Computed values

crystal  space group  system  functional  remark  result
hydrogenated amorphous silicon carbonitride (SiCN:H) with 39% H (modelled as Si36N22C28H54)  -  one HCl molecule, at one cell's bottleneck, centred 1.8 Å from the nearest atom of the undisturbed glass, closest contact H to H 1.83 Å  r2SCAN+rVV10  not checked against measurements; the glass is a bond-switching model; for the intact gas, which may also react with the glass; what the saddle joins is unconfirmed; the top is approximate, as no saddle converged  bottleneck energy of the easiest permeation path through the glass, relative to the permeant in vacuum 0.06 eV; diffusion barrier (highest point on the lowest-barrier path through the glass, relative to the lowest-energy site) 0.52 eV; zero-point energy correction to the permeation barrier 0.05 eV
gaseous ReO2Cl  -  name: chlorodioxorhenium  B2GP-PLYP-D3(BJ)//ωB97X-D3(BJ)  -  S–T gap E_triplet − E_singlet (without ZPVE) 0.48 eV
the reaction CH3CH(CH3)NCHCHNC(CH)CH3* → CH3CH(CH3)NCCHNC(CH)CH3* + H* on Al/Co-terminated CoAl(110)  -  -  RPBE//rev-vdW-DF2  the program warned about an electronic state  forward barrier Ea,fwd, referenced to the adsorbed reactant 0.73 eV
polar dissociation of an isolated GeH2(OH2) molecule to GeH(OH2)⁺ and H⁻ by electron impact  -  -  B2GP-PLYP-D3(BJ)//ωB97X-D3(BJ)  not checked against measurements  thermochemical onset at 0 K 8.80 eV
Mo(CO)6(ads) on hex. MoSi2(10-11) (Si-term.)  -  -  detailed balance with unit sticking on optB88-vdW//rev-vdW-DF2  the same calculation in rev-vdW-DF2 missed its lab check on binding energies  log10 of the thermal desorption rate constant k_des in s⁻¹ at 200 °C 11.2; log10 of the thermal desorption rate constant k_des in s⁻¹ at 300 °C 12.0; log10 of the thermal desorption rate constant k_des in s⁻¹ at 400 °C 12.6
SiI3OC(CH3)(CHC(CH3)(O))(ads) on IrSi(011) with Si surface termination (axis convention b < a < c)  -  -  rev-vdW-DF2  a lower, chelated state may have been missed  O-Si bond length of the adsorbed species 1.61 Å; longest Si-I bond length in the adsorbate 2.53 Å
the gas-phase dissociative electron attachment e⁻ + SiH2(AsH3) → SiH2⁻ + AsH3  -  -  ωB97M-V//ωB97X-D3(BJ)  not checked against measurements  thermochemical onset at 0 K -0.26 eV
amorphous In-Ga-Zn oxide (In:Ga:Zn = 3:1:2)  -  Zn atom (bonded to 4 O at 1.94 to 2.12 Å), defect-free, quenched sample 4  HSE06 on r2SCAN geometries  such values missed their lab check; a learned potential made the glass  ⁶⁷Zn quadrupole coupling constant (C_Q) 18.4 MHz
Co(0001)-mediated conversion of the BOC(CH3)(CHC(CH3)(O)) adsorbate to acetylacetonate and B adspecies  -  acac: acetylacetonate  optB88-vdW//rev-vdW-DF2  not checked against measurements  energy of reaction with all species adsorbed separately 0.77 eV
CaF2 (calcium fluoride)  No. 225  In on the Ca site (InCa)  HSE06  -  r_min(In–F), charge state q = +1 2.20 Å; displacement of In from the lattice site in charge state +1 0.00 Å; r_min(In–F), charge state q = -1 2.62 Å; displacement of In from the lattice site in charge state -1 0.00 Å; r_min(In–F), charge state q = -3 2.55 Å; displacement of In from the lattice site in charge state -3 0.64 Å
the aqueous equilibrium H2S ⇌ HS⁻ + H⁺  -  ligand, in any protonation state: sulfide  ωB97M-V/SMD//B3LYP-D4 with no outer waters and a literature proton hydration energy  this method missed its lab check; the method's mean absolute error on like measurements is 3.0 log units  pK_a at 25 °C 12.6; ΔrG° at 25 °C 71.7 kJ/mol
amorphous In2O3  -  O atom (of a hydroxyl; neighbours In at 2.16 Å (which has 5 O), In at 2.33 Å (5 O), In at 2.34 Å (6 O); H at 0.967 Å; 0.97 Å from the defect) at interstitial H (charge +1; as a hydroxyl; nearest metals In at 2.7 Å, In at 2.7 Å, In at 2.7 Å, In at 2.8 Å and In at 2.9 Å)  r2SCAN with half a core hole  such values missed their lab check; a learned potential made the glass  O K-edge absorption onset shift relative to the same atom without the defect 2.64 eV; O K-edge XAS spectral centroid relative to that of the same atom in the absence of the defect 1.42 eV
gaseous Hf(OMe)4(PH3)  -  name: tetramethoxo(phosphine)hafnium  ωB97M-V//ωB97X-D3(BJ)  not checked against measurements  vertical ionisation energy (VIE) 9.30 eV; adiabatic ionization energy (AIE) including structural rearrangement of the cation 7.64 eV
vacuum-separated ZrO2 (101) slab containing 4 cation planes and constructed from the tetragonal structure (space group P42/nmc)  -  Miller indices referred to a 3.6 × 3.6 × 5.2 Å cell, clean surface  r2SCAN+rVV10  the same calculation in HSE06 missed its lab check; the k-mesh can miss a band edge  bulk-referenced ionization potential (average of the two surfaces) 7.60 eV
cyclo[CH2CH2CH2CH2CH2]* + * → cyclo[CH2CH2CH2CH2CH]* + H* over Rh(211)  -  -  rev-vdW-DF2  this method missed its lab check  forward barrier Ea,fwd, referenced to the adsorbed reactant 0.33 eV; apparent activation barrier, referenced to the gas-phase reactant -0.37 eV
InGaZnO4 (IGZO)  No. 10  Zn-on-Ga antisite (ZnGa), ordered cations, ground-state configuration in each charge state  r2SCAN  not checked against measurements  Ω_rel for q = -1 with EF at the valence-band maximum 1.3 Å³; relaxation volume at charge -1, Fermi level at the bottom of the conduction band -1.9 Å³; formation energy shift per percent of tensile biaxial (001) strain, q = -1, at EF = EV -79 meV/%; ∂E_form/∂ε for [100] uniaxial loading with free lateral relaxation, tensile strain positive, charge -1, Fermi energy at the VBM -8 meV/%